* W-site Ta paired with a neighbouring Se vacancy in free-standing ML 2H-WSe2: rev-vdW-DF2 stable charge state at midgap Fermi level -1 e
* adsorbed CH3NC(CH3)O on Ru(10-15): r²SCAN+rVV10//rev-vdW-DF2 (remark: the same calculation in rev-vdW-DF2 missed its lab check) formation energy referenced to gas-phase CH4, NH3, H2O and H2 1.30 eV
* amorphous SiO2 with 4.1 OH per nm², reaction O-H* + SiH3(NEt2) → O-SiH3* + HNEt2 (first ligand exchange), 1.45 nm² cell: r²SCAN+rVV10 (remark: one patch of a glass that a learned potential made) product-state bond length of the newly formed Si–O bond 1.66 Å
* bare alpha-Al2O3 (0001), surface Al atom (bonded to 3 O, and to F of the adsorbate; 0.2 Å above the adsorbate-free surface's top heavy atom; one of 2 alike) beside intact adsorbed hexafluoroacetylacetone (enol), coverage 0.73 × 10¹⁴ cm⁻²: r²SCAN on r²SCAN+rVV10 geometries (remark: at best metastable, as a reacted form is lower; a bond of the surface opens) Bader charge on Al in the ground state 2.48 e, final-state Bader charge of Al, including the core-hole charge 2.97 e, range (max − min) of Al 2p3/2 shifts over like atoms in the initial-state approximation 0.17 eV
* CF4 adsorbed on Si(100)-(2×1), with one NH2 and one H on each dimer, and every NH2 on the same side of the row, coverage 0.85 per nm², intact: RPBE-D3//r²SCAN+rVV10 (remark: not checked against measurements) adsorption energy E_ads (negative = exothermic) -0.10 eV
* low-density a-InGaZnO4 model with ρ = 4.75 g·cm⁻³, O atom (bonded to 2 In and 1 Zn; to 3 In without the defect; 2.48 Å from the defect) at interstitial H (charge -1; as a hydroxyl; nearest metals Ga at 2.4 Å, In at 2.5 Å, Zn at 2.7 Å, In at 2.9 Å and In at 3.0 Å): r²SCAN (remark: not checked against measurements; a learned potential made the glass; metals trap two of the electrons, and in HSE06 such forms are almost never as stable as charge +1; without the cell's charged background, about 0.2 eV higher per unit of positive charge; with the core hole its sign may differ) initial-state O 1s core-level shift (CLS) from the mean O binding energy in the defect-free film -0.66 eV, initial-state O 1s core-level binding energy shift relative to the same atom in the defect-free structure -0.26 eV
* the reaction SiH2Cl* → SiHCl* + H* on Si-terminated TaSi2(10-12): RPBE//rev-vdW-DF2 (remark: not checked against measurements) ΔrE for separately adsorbed species -0.24 eV
* amorphous oxide with a metal composition of In:Ga:Zn = 1:2:1, O atom (neighbours Ga at 1.85 Å (which has 4 O), Zn at 1.93 Å (4 O), Zn at 1.98 Å (5 O); 2.59 Å from the defect) at interstitial H (charge 0; as H on metal; nearest metals Zn at 1.7 Å, Ga at 2.3 Å, Ga at 2.6 Å, Ga at 2.9 Å and Ga at 3.0 Å): LAK on r²SCAN geometries (remark: a learned potential made the glass; this form is never the stable one in HSE06) Ns↑ − Ns↓ in the atom's PAW sphere 0.003 electrons, p-orbital spin population in the atom's PAW sphere 0.080 electrons
* otherwise adsorbate-free GaN(10-10) surface, reaction NH3(g) + CH3* → NH2* + CH4(g) (exchange with a surface group; the molecule's H atom bonds to the surface group's C atom, and the rest of the molecule stays on the surface) at a surface Al atom next to N, co-adsorbed H on an adjacent N, slab supercell with 1.32 nm² surface area per side: ωB97M-V//r²SCAN+rVV10 (remark: not checked against measurements) reactant adsorption energy (negative if bound) -1.70 eV, net reaction energy including product desorption, from separated reactants to separated products -0.84 eV, E(adsorbed products) − E(separated reactants), before desorption -1.13 eV, energy of desorption of the gaseous product 0.29 eV
* iridium in Fm-3m, La substituting for Ir at the (111) coherent twin boundary: RPBE on r²SCAN geometries (remark: not checked against measurements; the reference site may not be converged) E_seg at the site nearest the fault plane, negative for binding -0.069 eV, E_seg at the most stable site near the fault, negative for binding -0.189 eV
* isolated Mg⁰–Ir⁰ atom pair, lowest electronic state found, unrestricted calculation: scalar-relativistic r²SCAN net unpaired electron count at an internuclear distance of 0.25 Å 1, net unpaired electron count at an internuclear distance of 0.3 Å 1, net unpaired electron count at an internuclear distance of 0.35 Å 1, net unpaired electron count at an internuclear distance of 0.4 Å 1, net unpaired electron count at an internuclear distance of 0.45 Å 1, net unpaired electron count at an internuclear distance of 0.5 Å 1
* gaseous SiMe(OSiH3)⁺, doublet, cation of: methyl(siloxo)silicon: ωB97X-D3(BJ) charge of the central silicon atom in the Hirshfeld scheme 0.75 e, net Hirshfeld charge on the Me ligand 0.16 e, Hirshfeld charge on the siloxo ligand 0.08 e, Hirshfeld spin population on the central Si atom 0.68, Hirshfeld spin population ρs(CH₃) 0.22, Hirshfeld spin population on the siloxo ligand 0.10